According to HSE06 hybrid DFT, an O vacancy with added F near the interface of amorphous SiO2 on amorphous InGaZnO4 (0.7 Å into the amorphous InGaZnO4 from interface 2) (remark: one site in one model; a lower structure may be missing; not checked against measurements) has an E_b(F) referenced to F interstitial 3.8 Å inside a-SiO2, bound > 0, E_F = E_V of a-InGaZnO4 of 2.26 eV.